DFT results

ZnZr2Mg2 (space group I4/mmm)
functional: r²SCAN
unit-cell parameter a: 3.152 Å
c-axis length: 20.73 Å
mass per unit volume: 4.781 g/cc
⟨dNN⟩: 2.985 Å
mean interatomic distance between zinc and its 12 nearest neighbouring atoms: 2.980 Å

SnFBr (space group P2_1/m), Cl replacing F, 1/12 substitution
functional: r²SCAN
calculated widest band gap in the vicinity of the Fermi level: 3.002 eV
calculated energy of the lowest unoccupied state relative to the highest occupied state: 3.002 eV

Na3BrI2 (space group Immm), neutral I on the Br site, 30-atom simulation cell, with respect to the elemental phases
functional: LDA
remark: doubtful: it includes the strain energy of another functional's geometry
energy of formation: 0.43 eV

PbHfCa2O6 (space group P2_1/c)
functional: r²SCAN
remark: doubtful
harmonic average of the effective mass of holes over crystal directions: 1.201 mₑ

hexagonal TiB2
functional: TPSS
D(E) averaged from about 0.4 eV below to about 0.4 eV above EF: 0.139 states/eV per atom

Co6MgP4 (space group P-6m2), C replacing P (9-fold site), 1/12 substitution
functional: r²SCAN
D(E) averaged from about 0.4 eV below to about 0.4 eV above EF: 0.537 states/eV per atom

TaSn2SSe5 (space group Cm)
functional: N12
D(E) averaged from about 0.4 eV below to about 0.4 eV above EF: 0.242 states/eV per atom

AlB3N4 (space group R3m), (11-20) surface, 6.7 Å film
functional: WC
remark: doubtful: it includes the strain energy of another functional's geometry
surface energy γ: 1.85 J/m^2

GaOsNbMg (space group F-43m)
functional: PBEsol
harmonic average of the effective mass of holes over crystal directions: 0.463 mₑ
Voigt–Reuss–Hill shear modulus: 64.61 GPa
aggregate Young's modulus Y (VRH): 173.3 GPa
elastic stiffness coefficient c11: 217.8 GPa
elastic stiffness coefficient c12: 164.5 GPa

Ca2AgAl7 (space group P4mm), Mg substituting for Ag, 1 in 4
functional: PBEsol
remark: doubtful
substitutional energy: 1.09 eV

TaTi2B6 (space group P6/mmm), C replacing B, 1/18 substitution
functional: r²SCAN+SOC
D(E) averaged from about 0.4 eV below to about 0.4 eV above EF: 0.238 states/eV per atom

ErOF (space group R-3m)
functional: HSE06
maximum local spin moment: 2.954 Bohr magnetons

Sc2CF2, neutral F vacancy in a sheet, 35-atom supercell
functional: GAM
remark: doubtful
total magnetic moment per cell: 0.997 Bohr magnetons

W2CuLaO8 (space group P-1)
functional: HSE06
unit-cell parameter a: 7.248 Å
lattice parameter b: 7.484 Å
c-axis length: 7.648 Å

Hf3TiZr8N4 (space group C2/m)
functional: SevenNet-l3i5 (machine-learned potential)
bulk modulus B: 123 GPa

Cd3Zr (111) (space group Pm-3m), thickness t = 7.5 Å
functional: HSE06
remark: doubtful: it includes the strain energy of another functional's geometry
surface energy γ: 1.21 J/m^2